Simulation summary

| Compound | System | Theory | Remark | Result |
|---|---|---|---|---|
| clean (110) surface of NiAl | C atom (in C3NiO3; bonded to O and Ni, and to Ni of the surface; one of 2 alike) of reacted Ni(CO)4 (split into C3NiO3 (on Al and Ni) and CO (on Ni)), adsorbate coverage of 1.08 per nm² | PBEsol ΔSCF on r2SCAN+rVV10 geometries | its lab check passed, but had no case like this; other products may be lower | Fermi-referenced C 1s XPS binding energy calibrated to a single measured peak 285.94 eV |
| (11-21) twin boundary of TaN with the WC structure | - | r2SCAN | - | nearest-neighbor N-N distance (shortest) 2.80 angstrom; smallest distance between an nitrogen atom and any tantalum atom 2.11 angstrom; nearest-neighbor Ta-Ta distance (shortest) 2.73 angstrom |
| gaseous AsF2Cl | name: chlorodifluoroarsine | ωB97X-D3(BJ) | - | center-to-ligand As-F separation 1.723 angstrom; arsenic–chlorine distance 2.148 angstrom; smallest Cl–As–F bond angle 97 deg; largest angle subtended at As by Cl and F 98 deg; F–As–F angle 95 deg |
| F interstitial in 3:1:2 (In:Ga:Zn) amorphous In-Ga-Zn oxide | site of a twofold-coordinated fluoride anion at charge -1, F–Zn and F–In distances of 1.94 and 2.18 Å respectively, Fermi energy at the conduction band edge, with respect to ½F2 | HSE06 (relaxed in HSE06) | a learned potential made the glass; not checked against measurements; one site in one model | defect formation energy, q = -1 -2.89 eV |